Computed values

* Ga2Ge2O7 (space group C2/c): DFT (r2SCAN) volume 12.1 Å³/atom
* intermetallic Hf3TaGa2 (space group Fmm2), ion: N, by: interstitial, directions: 1: r2SCAN (on a learned potential's structures, which DFT didn't relax again where its forces were small, with any size correction from that potential's own relaxations) diffusion barrier of interstitial nitrogen along the most favourable path 0.85 eV
* rubidium lithium vanadium oxide Rb2LiVO4 (space group Cmc21), H interstitial: derived from the study of a defect (r2SCAN, against HSE06's band edges), and from the study of self-trapping (r2SCAN, with the carrier's self-interaction removed) energy cost of replacing a hole with a proton -1.05 eV
* Ta2GaC MAX phase (space group P63/mmc), (0001) surface: BEEF-vdW, on RPBE's structures H adsorption energy (BEEF-vdW) -0.99 eV